Calculations on a hexagonal MgTe(10-10)/anti-Ruddlesden-Popper Ca₄P₂O(001) junction with r2SCAN+rVV10 yield a work of separation per unit area of 0.73 J m-2, a minimum atom–atom distance between film and substrate of 2.51 Å and a potential step due to the interface dipole of 1.56 eV.
Calculations on R-3m PtCoO2(0001) on P-3m1 Pd3P2S8(0001) with r2SCAN+rVV10 (remark: this method failed a lab check: work of separation) yield a work of separation per unit area of 2.64 J m-2.
Calculations on a tetragonal XeIF₇(112)/cubic CdS(110) stack with r2SCAN+rVV10 with HSE06 band edges yield a VBO (XeIF₇ − CdS) of -2.92 eV and a CBO (XeIF₇ − CdS) of -0.34 eV.
With r2SCAN+rVV10, we obtain for a rhombohedral Y₂C(0001)/hexagonal Co(0001) junction a work of separation per unit area of 3.31 J m-2, a minimum atom–atom distance between film and substrate of 2.73 Å and a contact potential difference Φ(Y₂C) − Φ(Co) of -1.19 eV.
With r2SCAN+rVV10, we obtain for an orthorhombic RuSb₂(010)/cubic InAs(110) junction a work of separation per unit area of 1.21 J m-2, a minimum atom–atom distance between film and substrate of 2.59 Å and a potential step due to the interface dipole of 0.02 eV.
Calculations on a monoclinic Zn₃Mo₂O₉(10-2)/monoclinic Ta₂O₅(111) stack with r2SCAN+rVV10 with HSE06 band edges yield a VBO (Zn₃Mo₂O₉ − Ta₂O₅) of 0.27 eV and a CBO (Zn₃Mo₂O₉ − Ta₂O₅) of -0.01 eV.
Calculations on NbCr₂ on top of InGaP₂(110) with r2SCAN with HSE06 band edges (remark: this method failed its lab check) yield a Schottky barrier to the conduction band of 0.90 eV and a Schottky barrier to the valence band of 0.84 eV.
Calculations on PbZr0.25Ti0.75O3/K0.5Na0.5TaO3 on SrTiO3(001) with a dielectric-dependent hybrid + spin-orbit coupling yield a VBO (PbZr₀.₂₅Ti₀.₇₅O₃ − K₀.₅Na₀.₅TaO₃) of 1.308 eV, a theoretical band gap Eg of PbZr₀.₂₅Ti₀.₇₅O₃ of 2.437 eV and a theoretical band gap Eg of K₀.₅Na₀.₅TaO₃ of 4.009 eV.
Calculations on the TiS₂/monolayer HfS₂ contact with r2SCAN+rVV10 with HSE06 band edges (remark: this method failed a lab check: a barrier's change between two contacts, against spectra) yield a Schottky barrier to the conduction band of 0.935 eV and a Schottky barrier to the valence band of 1.119 eV.
Calculations on an a-SiO₂/largely crystalline HfO₂ stack with a dipole layer of 75% Sr/25% Ho oxide with r2SCAN meta-GGA (remark: a learned potential made the glass) yield a Vth shift of -0.954 V, an added thickness of 2.473 Å and a formation energy E_f per cation (crystalline oxide reference) of -0.839 eV.
With r2SCAN+rVV10 with HSE06 band edges, we obtain for a rhombohedral BaTiO₃(11-20)/hexagonal In₂Se₃(10-10) stack a VBO (BaTiO₃ − In₂Se₃) of -1.97 eV and a CBO (BaTiO₃ − In₂Se₃) of -0.17 eV.
Calculations on the O-terminated PtCoO₂(0001)/Fe(110) interface with r2SCAN+rVV10 yield an interface separation energy of 4.13 J m-2, a min(W_sep, 2γ_metal) of 4.13 J m-2, a wetting angle θ of 63 degrees and an interlayer distance at the interface of 1.76 Å.
With r2SCAN+rVV10 with HSE06 band edges, we obtain for the CaF₂(110)/Au(001) interface a Schottky barrier to the conduction band of 5.38 eV.
Calculations on Te_Si at the 7-fold CoSi₂/Si(001) interface (at a coverage of 0.84 × 10¹⁴ atoms cm⁻²) with r2SCAN meta-GGA (remark: an idealized interface; this method failed its lab check) yield a ΔΦBn (doped − undoped) of -0.06 eV.
With r2SCAN+rVV10, we obtain for a cubic YZn(111)/hexagonal Pt₂Si₃(0001) junction a work of separation per unit area of 3.11 J m-2, a minimum atom–atom distance between film and substrate of 2.36 Å and a contact potential difference Φ(YZn) − Φ(Pt₂Si₃) of -0.75 eV.
Calculations on ReO₃ on top of 6H-SiC(000-1) with r2SCAN meta-GGA yield a γ_int of -4.21 J m-2.